wurtzite AlN (P63mc), Ru on Al's site, charge -1, spin 1, about C3v symmetry, nucleus: Al with 4 N at 1.86 to 1.93 Å, 3.21 Å from the atom with the most spin, mean of 3 alike by r²SCAN on HSE06 geometries (remark: the ground state is unsure) -> ²⁷Al quadrupolar coupling constant 4.55 MHz, N↑ − N↓ in the atom's Voronoi cell 0.003 electrons
α-Al2O3 (R-3c), C_O–Zn_Al pair, charge -1, spin 1, about C1 symmetry, nucleus: Al with 5 O at 1.87 to 2.01 Å and 1 C at 1.91 Å, 1.91 Å from the atom with the most spin by hybrid DFT (HSE06) -> ²⁷Al quadrupolar coupling constant -13.6 MHz, electric field gradient asymmetry parameter 0.12, N↑ − N↓ in the atom's Voronoi cell 0.012 electrons, net s-electron spin within the atom's projector augmented-wave sphere -0.005 electrons, site-projected net spin of p character (PAW sphere) -0.004 electrons, d-projected spin magnetization within the atom's PAW sphere 0.006 electrons